Computed values

crystal & symmetry & case & functional & remark & result \\
\hline
alpha-Si3N4 & - & point defect Be_Si, 6c Wyckoff site, 4 N neighbors at an average of 1.73 Å, chemical potentials referenced to the elemental phases (Δμi = 0) & rev-vdW-DF2 with HSE06 band edges & not checked against measurements & formation energy for EF in the middle of the band gap 0.41 eV; defect charge state q (EF at midgap) -2 e \\
tetragonal PbTiO3 & P4mm & Ge on Pb's site, with the pure elements as reservoirs & r²SCAN with HSE06 band edges & not checked against measurements & formation energy for EF in the middle of the band gap 0.80 eV; defect charge state q (EF at midgap) 0.00 e \\
cubic SrTiO3 & - & point defect Na_Ti, Δμi = 0 for all elements, relative to the elemental phases & DFT-HSE06 & a hybrid suits this metal reservoir poorly; not checked against measurements & formation energy for EF in the middle of the band gap 8.19 eV; defect charge state q (EF at midgap) -3 e; formation energy at the VBM for charge state 0 11.24 eV; formation energy at the VBM for charge state -3 13.19 eV \\
B3 AlAs & - & substitutional vanadium impurity at the Al site, Δμi = 0 for all elements, relative to the elemental phases & r²SCAN with HSE06 band edges & not checked against measurements & formation energy for EF in the middle of the band gap 1.16 eV; defect charge state q (EF at midgap) 0.00 e \\
wurtzite AlN & P63mc & point defect C_N, Δμi = 0 for all elements, relative to the elemental phases & rev-vdW-DF2 with HSE06 band edges & not checked against measurements & formation energy for EF in the middle of the band gap 4.01 eV; defect charge state q (EF at midgap) -1 e \\
zinc-blende GeSi & F-43m & point defect Zr_Si, Δμi = 0 for all elements, relative to the elemental phases & rev-vdW-DF2 with HSE06 band edges & not checked against measurements & formation energy for EF in the middle of the band gap 1.76 eV; defect charge state q (EF at midgap) 0.00 e \\
hexagonal CdS & - & point defect Sn_Cd, Δμi = 0 for all elements, relative to the elemental phases & DFT-HSE06 & not checked against measurements & formation energy for EF in the middle of the band gap 0.98 eV; defect charge state q (EF at midgap) 2 e; formation energy at the VBM for charge state +2 -1.25 eV; formation energy at the VBM for charge state +1 0.20 eV; formation energy at the VBM for charge state 0 1.73 eV \\
zinc-blende GaAs & F-43m & point defect Ni_Ga, Δμi = 0 for all elements, relative to the elemental phases & DFT-HSE06 & a hybrid suits this metal reservoir poorly; not checked against measurements & formation energy for EF in the middle of the band gap 1.15 eV; defect charge state q (EF at midgap) -1 e; formation energy at the VBM for charge state 0 1.47 eV; formation energy at the VBM for charge state -1 1.83 eV; formation energy at the VBM for charge state -2 3.09 eV \\
HfZrO4 & P-1 & In on Hf's site, an ordered alloy, with the pure elements as reservoirs & r²SCAN with HSE06 band edges & not checked against measurements & formation energy for EF in the middle of the band gap 6.43 eV; defect charge state q (EF at midgap) -1 e \\
alpha-TeO2 & - & point defect F_i, Δμi = 0 for all elements, relative to the elemental phases & rev-vdW-DF2 with HSE06 band edges & a lower state may be missing; not checked against measurements & formation energy for EF in the middle of the band gap -1.34 eV; defect charge state q (EF at midgap) -1 e \\
trigonal Te & P3121 & interstitial B, with the pure elements as reservoirs & rev-vdW-DF2 with HSE06 band edges & an unsure finite-size correction; a lower state may be missing; not checked against measurements & formation energy for EF in the middle of the band gap 2.29 eV; defect charge state q (EF at midgap) 1 e \\
zinc-blende AlP & - & point defect Ru_i, Δμi = 0 for all elements, relative to the elemental phases & r²SCAN with HSE06 band edges & a lower state may be missing; not checked against measurements & formation energy for EF in the middle of the band gap 2.02 eV; defect charge state q (EF at midgap) 1 e \\
orthorhombic GeSe & - & point defect Ti_Ge, Δμi = 0 for all elements, relative to the elemental phases & rev-vdW-DF2 with HSE06 band edges & not checked against measurements & formation energy for EF in the middle of the band gap -0.40 eV; defect charge state q (EF at midgap) 1 e \\
In3AlAs4 & P-43m & interstitial W, an ordered alloy, with the pure elements as reservoirs & DFT-HSE06 & a lower state may be missing; a hybrid suits this metal reservoir poorly; not checked against measurements & formation energy for EF in the middle of the band gap 4.78 eV; defect charge state q (EF at midgap) 2 e; formation energy at the VBM for charge state +3 3.31 eV; formation energy at the VBM for charge state +2 3.75 eV; formation energy at the VBM for charge state +1 4.46 eV \\
cristobalite-like GeSe2 & I-42d & point defect F_i, Δμi = 0 for all elements, relative to the elemental phases & r²SCAN+rVV10 with HSE06 band edges & a lower state may be missing; not checked against measurements & formation energy for EF in the middle of the band gap -1.84 eV; defect charge state q (EF at midgap) -1 e \\
rhombohedral BaTiO3 & R3m & point defect Cu_Ba, Δμi = 0 for all elements, relative to the elemental phases & DFT-HSE06 & not checked against measurements & formation energy for EF in the middle of the band gap 6.41 eV; defect charge state q (EF at midgap) 0.00 e; formation energy at the VBM for charge state +1 5.05 eV; formation energy at the VBM for charge state 0 6.41 eV; formation energy at the VBM for charge state -1 9.09 eV \\
4H-SiC & - & point defect B_C, Wyckoff 2a site with 4 Si neighbours, mean distance 1.89 Å, chemical potentials set to the elemental phases & r²SCAN with HSE06 band edges & not checked against measurements & formation energy for EF in the middle of the band gap 1.84 eV; defect charge state q (EF at midgap) -1 e \\
HfO2 & P42/nmc & Er on Hf's site, with the pure elements as reservoirs & r²SCAN with HSE06 band edges & the guest's 4f shell is frozen; not checked against measurements & formation energy for EF in the middle of the band gap 0.39 eV; defect charge state q (EF at midgap) -1 e \\
monoclinic ZrO2 & P21/c & point defect H_O, at the 4e position with 3 Zr and 1 O nearest neighbours, average bond length 2.21 Å, with elemental reservoirs & DFT-HSE06 & not checked against measurements & formation energy for EF in the middle of the band gap 3.43 eV; defect charge state q (EF at midgap) 1 e; formation energy at the VBM for charge state +1 0.80 eV; formation energy at the VBM for charge state 0 5.71 eV; formation energy at the VBM for charge state -1 10.84 eV \\
cubic BAs & F-43m & point defect Zn_i, Δμi = 0 for all elements, relative to the elemental phases & r²SCAN with HSE06 band edges & a lower state may be missing; not checked against measurements & formation energy for EF in the middle of the band gap 5.64 eV; defect charge state q (EF at midgap) 2 e \\
rhombohedral Sb2Te3 & R-3m & B on Te's site, on the 6c site with 3 Sb neighbours at a mean 3.00 Å, with the pure elements as reservoirs & DFT-HSE06 & an unsure finite-size correction; not checked against measurements & formation energy for EF in the middle of the band gap 2.96 eV; defect charge state q (EF at midgap) -2 e; formation energy at the VBM for charge state -1 3.18 eV; formation energy at the VBM for charge state -2 3.39 eV; formation energy at the VBM for charge state -3 3.71 eV \\
2H-WS2 & P63/mmc & point defect As_W, Δμi = 0 for all elements, relative to the elemental phases & r²SCAN+rVV10 with HSE06 band edges & not checked against measurements & formation energy for EF in the middle of the band gap 5.22 eV; defect charge state q (EF at midgap) -1 e \\
beta-MoSi2 & P6222 & point defect Cr_i, Δμi = 0 for all elements, relative to the elemental phases & r²SCAN with HSE06 band edges & an unsure finite-size correction; a lower state may be missing; not checked against measurements & formation energy for EF in the middle of the band gap 6.37 eV; defect charge state q (EF at midgap) 0.00 e \\
cubic Sc2O3 & - & point defect B_Sc, Wyckoff 24d, CN = 6 (O), d_avg = 2.12 Å, μi = μi(elemental phase) & r²SCAN with HSE06 band edges & not checked against measurements & formation energy for EF in the middle of the band gap 5.20 eV; defect charge state q (EF at midgap) 0.00 e \\